compound  symmetry  case  functional  remark  energy relative to the P4mm order [meV/atom]
Pb3SnO4  I4mm  -  rev-vdW-DF2  -  -12.76
AgCCd₂Cl  Imma  Ima2-type ordering  optB88-vdW  doubtful: it includes the strain energy of another functional's geometry  -6.366